{"compound": "Sr2PtZn4Ge3", "space_group": "P-4m2", "method": "r2SCAN", "density of states at the Fermi level with spin-orbit coupling [per eV per atom]": 0.36}
{"compound": "monoclinic Cu₃AgAl₂", "space_group": "C2/c", "method": "r2SCAN", "Cu-3d N(EF) per eV per Cu atom": 0.056, "Ag-4d N(EF) per eV per Ag atom": 0.044, "Al-3p N(EF) per eV per Al atom": 0.30}
{"compound": "tetragonal BaCa₂LaCo", "space_group": "P4/mmm", "method": "r2SCAN", "modulus of rigidity (G) [GPa]": 16.2, "elastic modulus (E) [GPa]": 39.1, "Poisson coefficient": 0.21, "theoretical density [g cm⁻³]": 3.70, "K [GPa]": 22.0, "universal anisotropy index (5G_V/GR + KV/KR − 6)": 0.51}
{"compound": "tetragonal Zr₃Mn₂Pd", "space_group": "P4/mmm", "method": "r2SCAN + SOC", "spin magnetization [T]": 0.47}